{"compound": "hydrogen interstitial in a-InGaZnO4", "system": "charge +1, as a hydroxyl whose O is bonded to Ga at 1.90 Å, In at 2.17 Å, with the next O 2.0 Å from H", "method": "r²SCAN", "remark": "a learned potential made the glass; this method's wavenumbers just missed their lab check", "harmonic O-H stretch wavenumber [cm-1]": 3434, "O-H bond length [Å]": 0.981, "Bader charge of H [e]": 0.61}